{"formula": "Sc2PdZn6", "sg": "C2/m", "case": "(110) surface, 9.5 Å film", "xc": "HSE", "work function [eV]": 3.47}
{"formula": "Hg3Zn2Te5", "sg": "R3m", "case": "(11-20) surface, 6.7 Å film", "xc": "GGA-PBEsol", "electron affinity [eV]": 3.97}
{"formula": "TaFe2Sn", "sg": "Fm-3m", "xc": "WC", "remark": "not the ground state", "density of states within about 0.4 eV of the Fermi level [states/eV per atom]": 0.768, "spin polarisation near the Fermi level [%]": 45.67, "largest spin moment on one atom [μB]": 0.678}
{"formula": "Mg2HgZn2Te5", "sg": "Imm2", "case": "(1 0 0) facet, 8.9 Å thick film", "xc": "HSE", "surface energy [J/m2]": 0.26}
{"formula": "Y10Sn3As3", "sg": "P-62m", "case": "neutral O interstitial (O_i), 32-atom simulation cell, with respect to the elemental phases", "xc": "MACE-MPA-0 (machine-learned potential)", "formation energy [eV]": -5.85}
{"formula": "LaRh2PtB", "sg": "P4/mmm", "case": "neutral N interstitial (N_i), cell size N_atoms = 30", "xc": "optB88-vdW", "density of states within about 0.4 eV of the Fermi level [states/eV per atom]": 0.295}
{"formula": "ScFe4As2", "sg": "P4_2/mnm", "xc": "PBEsol+DMFT", "largest lasting moment of a d shell in the paramagnet [μB]": 0.715, "largest instantaneous moment of a d shell [μB]": 1.891, "mass enhancement of the quasiparticles": 1.923}
{"formula": "Ti3FeAl3Si2", "sg": "P31m", "case": "Ni dopant on a Si site (Ni_Si), 1 of 6 replaced", "xc": "r²SCAN", "lattice constant a [Å]": 6.341, "lattice constant c [Å]": 3.756, "mean distance from the doped site to its 9 nearest neighbours [Å]": 2.565, "change in volume per atom [%]": -0.745}
{"formula": "gamma-GaSe", "sg": "R3m", "case": "Cr substituting for Ga (site 1 of 2), 1 in 14", "xc": "r²SCAN+D3(BJ)", "net spin moment of the cell [μB]": 3, "largest spin moment on one atom [μB]": 3.182}
{"formula": "Pb2CdSnSe4", "sg": "R3m", "case": "(11-20) surface, 10.5 Å film", "xc": "r²SCAN", "ionization potential [eV]": 4.83}
{"formula": "BiIO4", "sg": "Pca2_1", "case": "Se dopant on an O site (Se_O) (site 2 of 4), 1 of 16 replaced", "xc": "r²SCAN+D3(BJ)", "substitution energy [eV]": 2.87}
{"formula": "In3TiSn2O6", "sg": "C2/m", "xc": "r²SCAN", "formation energy [eV/atom]": -1.53}
{"formula": "Ti3CuPt2", "sg": "P4/mmm", "xc": "PET-OMAD-S (machine-learned potential)", "bulk modulus [GPa]": 167}
{"formula": "Cu4CoSi2S7", "sg": "C2", "xc": "r²SCAN", "remark": "not the ground state", "mean distance from Si to its 4 nearest neighbours [Å]": 2.160}
{"formula": "Nb2CN", "sg": "Cmc2_1", "case": "S dopant on a N site (S_N), 1 of 8 replaced", "xc": "r²SCAN", "density of states within about 0.4 eV of the Fermi level [states/eV per atom]": 0.480}
{"formula": "Mg4NbPd5", "sg": "P4/mmm", "xc": "GGA-PBEsol", "remark": "without LO-TO splitting", "highest zone-center phonon [cm-1]": 302}
{"formula": "SrCu3", "sg": "R-3m", "xc": "HSE", "theoretical band gap [eV]": 0.00}
{"formula": "Zr2FeSi2", "sg": "C2/m", "case": "(0 1 0) facet, 7.7 Å thick film", "xc": "PBEsol+DMFT", "theoretical band gap [eV]": 0.00}
{"formula": "In2B2PAs3", "sg": "Cm", "case": "(0 1 0) facet, 3.7 Å thick film", "xc": "HSE", "electron affinity [eV]": 3.81}
{"formula": "CaMg2PBi", "sg": "P3m1", "xc": "HSE", "lattice constant a [Å]": 4.489, "lattice constant c [Å]": 7.339, "density [g/cm³]": 4.261, "mean distance to the nearest neighbour [Å]": 2.765, "shortest distance between two atoms [Å]": 2.606}
{"formula": "Ga3Al2P4Sb", "sg": "R3m", "case": "(11-20) facet, 3.9 Å thick film", "xc": "GGA-PBEsol", "electron affinity [eV]": 3.77}
{"formula": "ZnSiO3", "sg": "Pnc2", "case": "(0 1 0) facet, 3.6 Å thick film", "xc": "HISS", "theoretical band gap [eV]": 5.01}
{"formula": "Co4NiVS8", "sg": "R3m", "case": "neutral antisite vanadium on the Co sublattice (4-fold site), cell size N_atoms = 28", "xc": "GGA-PBEsol", "mean outward shift of the defect site's first shell of neighbours [Å]": 0.090, "largest shift of a host atom [Å]": 0.095}
{"formula": "cubic perovskite SrSiO3", "xc": "HISS", "theoretical widest gap near the Fermi level [eV]": 6.290, "theoretical gap between filled and empty levels [eV]": 6.290}